DFT results

[PBEsol] La2BCl (R-3m, No. 166) (remark: doubtful): resistivity from phonons at 300 K (in the basal plane) = 187.7 μΩ cm, resistivity from phonons at 300 K (along c) = 330.0 μΩ cm, electron-phonon coupling constant λ = 0.616, electrons' mean free path at 300 K = 1.741 nm
[PBEsol] WZrGeSi3 (P4mm, No. 99), on the lattice of TaWGeSi3: resistivity from phonons at 300 K (in the basal plane) = 20.13 μΩ cm, resistivity from phonons at 300 K (along c) = 26.94 μΩ cm, electron-phonon coupling constant λ = 0.510, electrons' mean free path at 300 K = 9.729 nm
[r²SCAN] ZnRhIrTa (I-4m2, No. 119): resistivity from phonons at 300 K (in the basal plane) = 33.67 μΩ cm, resistivity from phonons at 300 K (along c) = 5.050 μΩ cm, electron-phonon coupling constant λ = 0.248, electrons' mean free path at 300 K = 13.99 nm
[r²SCAN] LaCaS2 (P4/mmm, No. 123): resistivity from phonons at 300 K (in the basal plane) = 14.73 μΩ cm, resistivity from phonons at 300 K (along c) = 16.11 μΩ cm, electron-phonon coupling constant λ = 0.220, electrons' mean free path at 300 K = 12.97 nm
[r²SCAN] V2Ta3CN4 (P3m1, No. 156): resistivity from phonons at 300 K (in the basal plane) = 21.62 μΩ cm, electron-phonon coupling constant λ = 0.293, electrons' mean free path at 300 K = 7.061 nm
[PBEsol] AlSr (I4/mmm, No. 139): resistivity from phonons at 300 K (in the basal plane) = 138.1 μΩ cm, resistivity from phonons at 300 K (along c) = 43.24 μΩ cm, electron-phonon coupling constant λ = 0.607, electrons' mean free path at 300 K = 2.949 nm
[r²SCAN] Ba (Im-3m), +1.5% biaxial strain in the (001) plane: resistivity from phonons at 300 K (in the basal plane) = 25.10 μΩ cm, resistivity from phonons at 300 K (along c) = 26.02 μΩ cm, electron-phonon coupling constant λ = 0.216, electrons' mean free path at 300 K = 14.26 nm [measured: unstrained Ba (Im-3m): resistivity = 34 μΩ cm (298 K), resistivity = 36 μΩ cm (293 K)]
[r²SCAN] ZrNbCSn (P-3m1): resistivity from phonons at 300 K (in the basal plane) = 17.89 μΩ cm, resistivity from phonons at 300 K (along c) = 74.10 μΩ cm, electron-phonon coupling constant λ = 0.481, electrons' mean free path at 300 K = 7.219 nm
[PBEsol] Ti3C2Ge (P63/mmc), +1.6% biaxial strain in the (0001) plane: resistivity from phonons at 300 K (in the basal plane) = 14.50 μΩ cm, resistivity from phonons at 300 K (along c) = 19.67 μΩ cm, electron-phonon coupling constant λ = 0.240, electrons' mean free path at 300 K = 10.66 nm [measured: unstrained Ti3C2Ge (312 MAX phase, P63/mmc): resistivity = 28 μΩ cm (300 K)]
[r²SCAN] Ga2PdY (R-3m, No. 166): resistivity from phonons at 300 K (in the basal plane) = 22.53 μΩ cm, resistivity from phonons at 300 K (along c) = 62.50 μΩ cm, electron-phonon coupling constant λ = 0.521, electrons' mean free path at 300 K = 5.798 nm
[r²SCAN] Zr3C2N (P-3m1, No. 164): resistivity from phonons at 300 K (in the basal plane) = 10.56 μΩ cm, resistivity from phonons at 300 K (along c) = 18.02 μΩ cm, electron-phonon coupling constant λ = 0.312, electrons' mean free path at 300 K = 13.95 nm
[r²SCAN] RhPt2Zn (I-4m2): resistivity from phonons at 300 K (in the basal plane) = 54.88 μΩ cm, resistivity from phonons at 300 K (along c) = 89.94 μΩ cm, electron-phonon coupling constant λ = 1.153, electrons' mean free path at 300 K = 2.176 nm
[PBEsol] AlCuNiNb (P6_3mc, No. 186), on the lattice of ZrNiCuAl: resistivity from phonons at 300 K (in the basal plane) = 99.27 μΩ cm, resistivity from phonons at 300 K (along c) = 128.2 μΩ cm, electron-phonon coupling constant λ = 0.543, electrons' mean free path at 300 K = 2.021 nm
[r²SCAN] MoZrTi2N4 (P-6m2, No. 187) (remark: doubtful): resistivity from phonons at 300 K (in the basal plane) = 124.8 μΩ cm, resistivity from phonons at 300 K (along c) = 350.7 μΩ cm, electron-phonon coupling constant λ = 0.958, electrons' mean free path at 300 K = 1.257 nm
[PBEsol] Al3Ru2Rh (P4/mmm, No. 123): resistivity from phonons at 300 K (in the basal plane) = 8.387 μΩ cm, resistivity from phonons at 300 K (along c) = 10.19 μΩ cm, electron-phonon coupling constant λ = 0.308, electrons' mean free path at 300 K = 10.34 nm
[r²SCAN] BaLaNi2As2 (P-3m1): resistivity from phonons at 300 K (in the basal plane) = 16.77 μΩ cm, resistivity from phonons at 300 K (along c) = 380.3 μΩ cm, electron-phonon coupling constant λ = 0.230, electrons' mean free path at 300 K = 10.96 nm